formula; method; log10 of the contact resistivity in Ω cm²
P-doped a-Ti0.50(Si,Ge)0.50 contact on Si0.5Ge0.5 (sample 11, dopant on Si site 1 in the film, next to 2 Ge + 2 Si); a tunnelling model on r2SCAN (our DFT code, on VASP's structure); -8.96
As substituting for Si on the film side of the interface between Si and amorphous Ti0.50Si0.50 (sample 6, site 10, coordinated by 4 Ti and 4 Si); a tunnelling model on HSE06 with spin–orbit coupling; -9.21
Ga substituting for Ge in an amorphous Ti0.50(Si,Ge)0.50 contact film on Si0.5Ge0.5 (sample 3, site 13, 8 Ti and 1 Si neighbors); a tunnelling model on HSE06 with spin–orbit coupling; -8.79
Sb_Si defect coordinated to 2 Ge and 2 Si at site 2 in plane 1 of Si0.5Ge0.5/a-Ti0.50(Si,Ge)0.50 junction sample 11; a tunnelling model on r2SCAN (VASP, relaxed); -9.31
sulfur replacing silicon at site 1 (surrounded by 2 Ti and 5 Si) in atomic plane 1 of sample 2 of an amorphous Ti0.62Si0.38 contact on silicon; a tunnelling model on HSE06 with spin–orbit coupling; -8.99
gallium replacing silicon at site 4 (surrounded by 1 Ti and 4 Si) in atomic plane 2 of sample 19 of an amorphous Ti0.50Si0.50 contact on silicon; a tunnelling model on r2SCAN (VASP, relaxed); -9.20
As_Si on the film side of the a-Ti0.50(Si,Ge)0.50/Si0.5Ge0.5 contact (wide sample 3, site 7, neighbors: 7 Ti + 2 Ge + 1 Si); a tunnelling model on HSE06 with spin–orbit coupling; -8.80
B for Ge in plane 4 (site 3, with 3 Ge and 1 Si as neighbours) at a contact of amorphous Ti0.50(Si,Ge)0.50 on Si0.5Ge0.5, sample 3; a tunnelling model on HSE06 with spin–orbit coupling; -9.34
P-doped a-Co0.50Si0.50/Si contact (sample 2, dopant on Si site 1 in plane 4, with 4 Si neighbors); a tunnelling model on HSE06 (our DFT code, unrelaxed); -9.42
Ga-doped a-Co0.50Si0.50/Si contact (sample 3, dopant on Si site 1 in plane 3, with 4 Si neighbors); a tunnelling model on HSE06 (our DFT code, unrelaxed); -9.27
substitutional Se on the Si site (site 5, 7 Ti and 1 Ge neighbors) in the amorphous Ti0.50(Si,Ge)0.50 contact film on Si0.5Ge0.5 (sample 21); a tunnelling model on HSE06 with spin–orbit coupling; -8.72
antimony replacing silicon at site 3 (surrounded by 1 Ti and 4 Si) in atomic plane 2 of sample 17 of an amorphous Ti0.50Si0.50 contact on silicon; a tunnelling model on r2SCAN (VASP, relaxed, spin orbit: False); -9.30
indium replacing silicon at site 3 (surrounded by 1 Ti and 4 Si) in atomic plane 2 of sample 2 of an amorphous Ti0.62Si0.38 contact on silicon; a tunnelling model on HSE06 with spin–orbit coupling; -8.84
sample 2 of the junction between amorphous Zr0.50Si0.50 and the underlying Si with one Sb atom in an interstice of the film (site 2, coordination shell of 4 Zr and 5 Si); a tunnelling model on r2SCAN (VASP, relaxed); -9.14
substitutional P on Si site 5 (1 Ti and 4 Si neighbours) in plane 1 of the a-Ti0.50Si0.50/Si contact (wide sample 6); a tunnelling model on r2SCAN (VASP, relaxed, k points: 3); -9.18
Al for Si in the film (site 5, with 7 Ti and 1 Si as neighbours) at a contact of amorphous Ti0.50Si0.50 on Si, sample 9; a tunnelling model on HSE06 with spin–orbit coupling; -8.06
Se substituting for Si in the film (site 1, 4 Ti and 3 Si neighbors) of the amorphous Ti0.50Si0.50/Si contact (wide sample 1); a tunnelling model on r2SCAN (VASP, unrelaxed); -9.35
B for Si in plane 3 (site 1, with 4 Si as neighbours) at a contact of amorphous Zr0.50Si0.50 on Si, sample 4; a tunnelling model on r2SCAN (VASP, relaxed); -9.08
antimony replacing silicon at site 1 (surrounded by 2 Pt and 2 Si) in atomic plane 1 of sample 2 of an amorphous Pt0.50Si0.50 contact on silicon; a tunnelling model on r2SCAN (VASP, relaxed, k points: 4, spin orbit: False); -8.86
B-doped a-Ti0.33Si0.67/Si contact (sample 4, dopant on Si site 1 in plane 3, with 4 Si neighbors); a tunnelling model on r2SCAN (our DFT code, unrelaxed); -9.44
Sn substituting for Si in the film (site 10, 4 Ti and 3 Si neighbors) of the amorphous Ti0.50Si0.50/Si contact (wide sample 10); a tunnelling model on HSE06 with spin–orbit coupling (our DFT code); -9.04
S-for-Ge substitution at plane 5, site 8 (1 Ge + 3 Si coordination) in wide sample 3 of the a-Ti0.50(Si,Ge)0.50-on-Si0.5Ge0.5 contact; a tunnelling model on r2SCAN (our DFT code, on VASP's structure); -9.36